CdO6V2 in #12 / PBE0 / E_form: -2.20 eV atom⁻¹